Calculated properties

Na2Ca2Si5O13 (space group P-1)
functional: DD-r2SCANH
offset of the lowest direct gap above the band gap computed with DD-r²SCANH: 0.00 eV

ZrRu2Au (space group P4/mmm)
functional: G0W0 from r2SCAN
G0W0 electron lifetime at 2 eV: 7.9 fs
G0W0 electron inelastic scattering length at 2 eV: 2.1 nm
G0W0 electron inelastic scattering length at 5 eV: 1.7 nm
hot-hole lifetime at 2 eV (G0W0): 3.3 fs
G0W0 hole inelastic mean free path at 2 eV: 1.0 nm

ZrMnSi2 (space group Immm)
functional: PBEsol
calculated E_gap: 0.00 eV

Sc3RuSi3 (space group Pnma)
functional: Meep, on r2SCAN
WGP ER (λ = 365 nm): 27.5 dB
wire-grid transmittance T at λ = 365 nm: 65 %